compound & space group & method & remark & elastic Debye temperature [K] \\
\hline
AgCuMg & Imma, #74 & PET-OMat-S (machine-learned potential) & - & 271.8 \\
Co$_{8}$FeSe$_{4}$S$_{4}$ & I4/mmm, #139 & PET-OMat-S (machine-learned potential) & - & 370.5 \\
ZnKCsS$_{2}$O$_{6}$ & R3m, #160 & SevenNet-0 (machine-learned potential) & - & 289.0 \\
zinc-blende germanium carbide & - & DFT (PBEsol) & - & 727.4 \\
Ca3Ag3As2P & P-62m & PET-MAD-S 1.6 (machine-learned potential) & - & 321.9 \\
AlGaCu$_{2}$O$_{4}$ & Pnnm, #58 & MACE-MPA-0+D3(BJ) (machine-learned potential) & - & 507.6 \\
In$_{4}$NPAs$_{2}$ & Cm, #8 & PET-OMat-S (machine-learned potential) & - & 262.5 \\
PdPt3Hg2Te6 & P-3m1 & PET-OMat-S (machine-learned potential) & - & 157.6 \\
In$_{2}$CuLiTe$_{4}$ & I$\bar{4}$, #82 & PBE+D3(BJ) & - & 180.6 \\
GaIn$_{3}$N$_{4}$ & Pm, #6 & DFT (PBE) & doubtful & 408.9 \\
Pb6SeSTe4 & Cmmm & DFT (PBEsol) & - & 190.3 \\
Al$_{3}$InSb$_{4}$ & Pmm2, #25 & DFT (PBE) & - & 253.5 \\
Zn$_{4}$SO$_{3}$ & P$\bar{4}$3m, #215 & SevenNet-0 (machine-learned potential) & - & 356.2 \\
Mg$_{4}$SiGe & P4/mmm, #123 & DFT (PBE) & - & 482.2 \\
Mg4S3Te & Pm & MACE-MPA-0 (machine-learned potential) & - & 285.5 \\
Sc3In5BAl3N12 & P31m & DFT (PBEsol) & - & 492.6 \\
In$_{4}$P$_{2}$AsSb & Cm, #8 & DFT (PBEsol) & doubtful & 244.8 \\
In$_{2}$CuLiF$_{8}$ & C2/m, #12 & rev-vdW-DF2 & doubtful & 259.4 \\
Pt$_{8}$GeSi$_{3}$ & Pm, #6 & PET-OMat-S (machine-learned potential) & - & 214.2 \\
Ge3Sn3N8 & R-3m & PET-OMAD-S (machine-learned potential) & - & 605.8 \\
MgIn6HfO12 & C2 & MACE-MPA-0+D3(BJ) (machine-learned potential) & - & 228.5 \\
SnHf$_{2}$SiO$_{8}$ & I$\bar{4}$m2, #119 & MACE-MPA-0 (machine-learned potential) & - & 395.9 \\
AuAg$_{3}$Al$_{12}$ & Im$\bar{3}$m, #229 & EAM (force field) & - & 293.6 \\
ScTh$_{3}$ & Pm$\bar{3}$m, #221 & DFT (PBEsol) & - & 191.6 \\
WMoCaBaO$_{8}$ & I$\bar{4}$, #82 & PET-OMat-S (machine-learned potential) & - & 286.1 \\
BiY$_{2}$Sb & P4/mmm, #123 & MACE-MPA-0 (machine-learned potential) & - & 231.4 \\
ZrGe$_{2}$Si$_{3}$O$_{12}$ & P1, #1 & DFT (PBEsol) & - & 313.3 \\
CdZn$_{3}$O$_{4}$ & Pm$\bar{3}$m, #221 & MACE-MPA-0 (machine-learned potential) & - & 413.0 \\
In$_{4}$As$_{2}$PSb & I$\bar{4}$, #82 & PBE+D3(BJ) & doubtful & 227.0 \\
BaSrHfTiO6 & Pmm2 & DFT (PBEsol) & - & 509.0 \\
Cu2InAlO4 & C2/m & DFT (PBEsol) & - & 438.0 \\
WZr$_{3}$O$_{8}$ & P1, #1 & SevenNet-0 (machine-learned potential) & - & 433.5 \\